Task: estimate the GGA-PBEsol result for LaYTi$_2$O$_6$ (P4/mmm) (under an applied pressure of 1.5 GPa).
Answer: volume per atom 11.6 Å³ per atom

Q: What does PET-OMAD-S (machine-learned potential) give for alpha-cristobalite germanium oxide?
A: The lowest zone-center optical phonon frequency (negative if imaginary) is 66.26 cm-1.